* Mg2Cu2ZnGe (magnesium copper zinc germanide) in #12: r2SCAN average volume per atom 15.2 Å³ per atom
* BaOsO5 (barium osmium oxide) in #75: r2SCAN+rVV10 average volume per atom 15.2 Å³ per atom
* AlSbO4 in P2/c: r2SCAN+rVV10 average volume per atom 9.9 Å³ per atom
* KCaAl6Si2 (potassium calcium aluminum silicide) in #123: PBE average volume per atom 22.9 Å³ per atom
* Pr4Zn2P2O5 in #64: r2SCAN average volume per atom 17.2 Å³ per atom
* LiCaH3 (lithium calcium hydride) in #62: r2SCAN average volume per atom 10.3 Å³ per atom
* CsAuAs4O6 in #191: vdW-DF3-opt2 average volume per atom 18.9 Å³ per atom
* Li2BaSiSe4 in I-42m: r2SCAN average volume per atom 25.3 Å³ per atom
* orthorhombic perovskite CdSnO3: r2SCAN average volume per atom 12.1 Å³ per atom
* LuCu2InO4 in P-6m2: r2SCAN average volume per atom 14.1 Å³ per atom
* Sr2TaSbO6 in #146: r2SCAN average volume per atom 15.8 Å³ per atom
* intermetallic NiPdIn2 in #225: r2SCAN+rVV10 average volume per atom 16.1 Å³ per atom
* LaGaSi (lanthanum gallium silicide) in #109: r2SCAN average volume per atom 22.4 Å³ per atom
* Dy2GeMoO8 in I-4m2: r2SCAN average volume per atom 13.7 Å³ per atom
* ReSeS in #216: r2SCAN+rVV10 average volume per atom 18.7 Å³ per atom
* ScVSb (scandium vanadium antimonide) in #63: r2SCAN+rVV10 average volume per atom 21.1 Å³ per atom